compound & symmetry & system & theory & remark & result \\
\hline
Sr3MnN4 & P1 & (001) surface, ending in SrN over N & r2SCAN & - & work function Φ 1.96 eV \\
monoclinic Ca₂N₄TiZr (101̄) & No. 10 & terminated by N over CaZr, from the bulk band edges & r2SCAN & - & ionization potential (IP) 3.04 eV \\
CdSnP₁.₈As₀.₂ & No. 122 & chemically disordered alloy & r²SCAN+rVV10 & - & heat of formation -0.16 eV atom⁻¹ \\
AgZn2AlS4 & I-42m & (001) surface, ending in half a plane of Zn over 2 S & r2SCAN & - & out-of-plane displacement of outer zinc atoms (positive away from the slab centre) -1.17 Å \\
cubic barium aluminum niobate & No. 225 & Ba-site K & r²SCAN with HSE06 band edges & - & zero-phonon transition energy for electron capture by the q = 0 defect 4.02 eV; Franck–Condon shift for electron capture at charge 0 0.90 eV; mean phonon energy ħω for electron capture at q = 0 57 meV; lower limit on the Huang–Rhys factor for electron capture by a center of charge 0 15.6; classical electron capture barrier for charge state 0 2.70 eV; emission peak energy for radiative electron capture in charge state 0 3.12 eV \\
orthorhombic Al₄GaP₅ & No. 44 & missing P atom, site 2b at 0 0.5 0.75 & r²SCAN with HSE06 band edges & further charges may be stable & (3+/+) level relative to the valence band maximum 0.37 eV; (3+/+) level's depth below the conduction band minimum 1.90 eV; (+/−) level relative to the valence band maximum 1.63 eV; (+/−) level's depth below the conduction band minimum 0.65 eV \\
monoclinic HgTe₃Zn₂ (010) & No. 9 & terminated by HgZnTe₂ over Te & r²SCAN+rVV10 & - & calculated surface gap 0.97 eV \\
orthorhombic FGaTe & No. 58 & - & r²SCAN+rVV10 & - & heat of formation -1.42 eV atom⁻¹ \\
tetragonal B₂CNi₂Th (112) & No. 139 & terminated by B over ThNi₂C & r2SCAN & - & direction-averaged surface stress (tensile positive) 2.0 N/m \\
MgHg3S4 & P-43m & (110) surface, ending in half a plane of Hg2S2 over MgHgS2 & r²SCAN+rVV10 & - & calculated surface gap 0.21 eV \\
rhombohedral barium cyanamide (112̄0) & - & terminated by 2 N over Ba₂C₂ & r2SCAN & - & surface energy σ 0.23 J/m2 \\
monoclinic C₂CsO₂ (001) & No. 12 & terminated by Cs over 2 O & r2SCAN & - & out-of-plane displacement of outer cesium atoms (positive away from the slab centre) -0.09 Å \\
hexagonal lanthana & - & O-site F complexed with La-site Sr & HSE06 & - & spin magnetic moment in the +1 charge state 1 μ_B; spin magnetic moment in the 0 charge state 0 μ_B; spin magnetic moment in the -2 charge state 0 μ_B \\
wurtzite ZnO & P63mc & Al on Zn's site next to Cu on Zn's site & HSE06 & - & E_bind (positive means attraction) for p-type limit, EF = Ev -0.10 eV; E_bind (positive means attraction) for EF = Ev + Eg/2 0.10 eV; E_bind (positive means attraction) for n-type limit, EF = Ec 0.34 eV; E_bind (positive means attraction) for neutral pair from neutral constituents 0.34 eV \\
monoclinic Cs₃DyS₆Tb₂ & No. 12 & Tb-site Zr & r²SCAN+rVV10 with HSE06 band edges & further charges may be stable & number of unpaired spins in the +1 charge state (4f electrons not counted) 0.00; number of unpaired spins in the 0 charge state (4f electrons not counted) 1 \\
orthorhombic BeO₄Zn₃ & No. 31 & O-site F, site 2a at 0 0.12 0.61 & HSE06 & - & (+/0) level relative to the valence band maximum 3.43 eV; (+/0) level's depth below the conduction band minimum 0.06 eV \\